Simulation summary

CsRbIn2Br6 in Cm by optB86b-vdW => electron effective mass 1.11 electron masses
CdAl4P4Te in #160 by PBEsol => elastic constant C44 24.17 GPa, Poisson's ratio (Hill average) 0.306, longitudinal speed of sound in a polycrystal 5.867 km/s, transverse speed of sound in a polycrystal 3.099 km/s, elastic Debye temperature 365.0 K
YLu2TaO7 (yttrium lutetium tantalum oxide) in #63 by SevenNet-l3i5 (machine-learned potential) => shear modulus (Hill average) 90.78 GPa, Young's modulus (Hill average) 230.6 GPa, Poisson's ratio (Hill average) 0.270, longitudinal speed of sound in a polycrystal 5.811 km/s, transverse speed of sound in a polycrystal 3.261 km/s, elastic Debye temperature 460.2 K
Ba3SnS4 (barium tin sulfide) in #25 by r2SCAN+SOC => hole mass (harmonic mean over directions) 0.606 m_e
TaNi6In intermetallic in #123 by r2SCAN => density of states within about 0.2 eV of the Fermi level 0.192 states/eV per atom
Sb2S5 in C2/c by r2SCAN0 => theoretical band gap 1.71 eV
RbSrTlCl6 (rubidium strontium thallium chloride) in #149 by r2SCAN+D4 => formation energy -1.88 eV per atom
La5LuIn2N2 (lanthanum lutetium indium nitride) in #139 by PBEsol => volume 25.0 Å³ per atom